DFT results

orthorhombic SiAs<sub>2</sub>, two-dimensional crystal, 3-layer-thick film / LDA / E<sub>vac</sub> − E<sub>VBM</sub> 5.11 eV